DFT results

With r2SCAN, we obtain for GaSbO<sub>4</sub> (gallium antimonate) (I4<sub>1</sub>md, No. 109) an average Ga Bader charge of 2.06 e, an average Sb Bader charge of 3.11 e and an average O Bader charge of -1.29 e.
With r2SCAN+rVV10, we obtain for Hf<sub>2</sub>SbSe<sub>2</sub> (R-3m, No. 166) a plasma frequency ω<sub>p</sub> of 3.05 eV, a √⟨v_F²⟩ of 4.79 ×10⁵ m/s, a λ × ρ<sub>0</sub> of 25.8 ×10⁻¹⁶ Ω m², an ω<sub>p</sub>,min of 0.81 eV, a largest principal value of ω<sub>p</sub> of 3.69 eV and a ρ × λ (best axis) of 17.7 ×10⁻¹⁶ Ω m².
With r2SCAN, we obtain for Cr<sub>2</sub>MnSnN (P4/mmm, No. 123) a Fermi-level DOS including spin-orbit effects of 0.41 per eV per atom.
With r2SCAN, we obtain for Rh<sub>2</sub>PtGa<sub>2</sub> (P-3m1, No. 164) a bare intraband plasma frequency ħω_p of 6.23 eV, a smallest eigenvalue of the unscreened plasma frequency tensor of 5.81 eV, a lowest plasmon energy of 19.85 eV, a −Re(ε)/Im(ε) at a wavelength of 633 nm of 0.17, an α<sub>s</sub> (opaque sample) of 38 % and a daylight transmittance of a 10 nm film of 26 %.